DFT results

Compound & Symmetry & Case & Theory & Calculated direct gap E_g,dir [eV] \\
\hline
magnesium acetylide (MgC2) & P42/mnm & - & GW (G0W0 from PBE) & 4.786 \\
CO2 & R-3m & at 3 GPa & r2SCAN+D3(BJ) & 8.197 \\
BaMg2Sb2 & I4/mmm & - & DFT-HSE06 & 1.259 \\
SnGe7Si4 & P3m1 & - & DFT-HSE06 & 0.232 \\